Simulation summary

MgTi2O5 [Cmcm] was studied in B3LYP, where its calculated E_gap equals 4.79 eV. Experimentally, MgTi2O5 (Cmcm) has a band gap of 3.4 eV (pseudobrookite).

Ga5P2As2Sb [I-4m2] was studied in DFT-PBEsol, where its K_0 equals 71 GPa.